First-principles data

* V_O with added N near the a-ZrO2/a-SiO2 interface, 1.2 angstroms inside the ZrO2 (amorphous) from interface 1: HSE06 (remark: one site in one model; not checked against measurements) binding energy (positive if bound) relative to a free N atom (charge 0 before and after) 5.56 eV, binding energy (positive if bound) relative to a free N atom (Fermi level at the CBM of amorphous ZrO2) 8.74 eV
* V_O with added N near the a-HfO2/a-InGa3Zn2O8 interface, 1.4 angstroms inside the InGa3Zn2O8 (amorphous) from interface 1: r2SCAN (remark: one site in one model; includes a wider rearrangement of the stack; a lower state of another sort isn't counted; a lower structure may be missing; the passivant doesn't stay bonded at the defect; its depth differs with its charge; not checked against measurements) binding energy (positive if bound) relative to a free N atom (Fermi level at the VBM of amorphous InGa3Zn2O8) 7.03 eV, binding energy (positive if bound) relative to a free N atom (Fermi level at mid-gap of amorphous InGa3Zn2O8) 4.47 eV
* an O vacancy with added N near the interface of amorphous SiO2 on amorphous InGaZnO4, 2.2 Å into the amorphous InGaZnO4 from interface 1: r2SCAN (remark: one site in one model; a lower structure may be missing; the passivant doesn't stay bonded at the defect; includes a wider rearrangement of the stack; an unsure charge correction; not checked against measurements) binding energy (positive if bound) relative to a free N atom (Fermi level at the VBM of amorphous InGaZnO4) 5.00 eV, binding energy (positive if bound) relative to a free N atom (Fermi level at mid-gap of amorphous InGaZnO4) 2.74 eV
* an O vacancy with added N near the interface of amorphous HfO2 on amorphous Al2O3, 0.1 Å into the amorphous Al2O3 from interface 1: r2SCAN (remark: one site in one model; includes a wider rearrangement of the stack; not checked against measurements) binding energy (positive if bound) relative to a free N atom (charge -1 before and after) 9.35 eV, binding energy (positive if bound) relative to a free N atom (Fermi level at the CBM of amorphous HfO2) 9.35 eV